Calculations on RbKAuP (Ama2) with r²SCAN yield a calculated widest gap near the Fermi level of 1.170 eV and a calculated gap between filled and empty levels of 1.170 eV.
With GGA-PBEsol, we obtain for silicon replacing germanium (site 3 of 3) in ZrCo6Ge6 (Immm) (1-in-12 replacement) a substitution energy of -0.65 eV.
Calculations on BaMgAu2Ga (I-4m2) with HSE03 yield a density of states within about 0.4 eV of the Fermi level of 0.467 states/eV per atom.
Calculations on AgAs2 (001) (P21/c) (11.6-Å-thick slab) with mTASK yield an electron affinity of 4.49 eV.
With GGA-PBEsol, we obtain for a neutral Ge vacancy (next to 4 Ge, 5 Pd and 1 Zr) in ZrPd3Ge3Si (Pm) (32-atom cell) a density of states within about 0.4 eV of the Fermi level of 0.493 states/eV per atom.
With vdW-DF-cx, we obtain for hafnium replacing titanium (site 1 of 2) in Ti4Ag3 (I4/mmm) (1-in-20 replacement) a density of states within about 0.4 eV of the Fermi level of 0.668 states/eV per atom.
Calculations on SrCu4Ga4 (100) (I4/m) (8.3-Å-thick slab) with HSE (remark: doubtful) yield a density of states within about 0.2 eV of the Fermi level of 0.196 states/eV per atom.
Calculations on SrLaAu3 (010) (Cmcm) (14.3-Å-thick slab) with HSE yield a density of states within about 0.2 eV of the Fermi level of 0.509 states/eV per atom.
Calculations on AlSeCl (P3m1) with HSE06+D3 yield a lattice constant a of 3.782 Å, a lattice constant c of 6.457 Å, a density of 2.935 g/cm³, a mean distance to the nearest neighbour of 2.197 Å and a mean distance from Se to its 3 nearest neighbours of 2.430 Å. Experiment gives AlSeCl (monoclinic, P21/m) a density of 2.43 g/cm³.
Calculations on the neutral oxygen vacancy (4-fold site) in BaNiSe2O8 (R-3) (36-atom host supercell) with GGA-PBEsol yield a net spin moment of the cell of 6 μB and a largest spin moment on one atom of 1.579 μB.
Calculations on a sheet of HfTi2VSe8 (P2/m) (1 layer) with r²SCAN yield a work function of 5.73 eV.
Calculations on titanium replacing magnesium in B1 MgO (1-in-27 replacement) with GGA-PBEsol yield a calculated widest gap near the Fermi level of 4.602 eV and a calculated gap between filled and empty levels of 0.000 eV. Experimentally, undoped MgO (Fm-3m) has a band gap of 7.7 eV (direct, optical).
Calculations on the neutral sulfur vacancy (site 4 of 4) in ordered Cd0.5Hg0.5S0.5Se0.5 (Cm) (pure-element reservoirs, 32-atom supercell) with HSE yield a formation energy of 1.96 eV.
With r²SCAN, we obtain for silicon replacing germanium (next to 2 Ge and 8 Hf) in Hf4MoGe3 (C2/c) (1-in-12 replacement) a substitution energy of -0.38 eV.
Calculations on A15 V3Al with r²SCAN yield a calculated band gap of 0.00 eV. Experiment gives it a band gap of 0 eV (A15, a metal, no gap).
With GGA-PBEsol, we obtain for a neutral platinum-on-copper antisite (site 4 of 4) in Pt2AuCu9 (P4/mmm) (pure-element reservoirs, 48-atom supercell) a formation energy of 0.11 eV.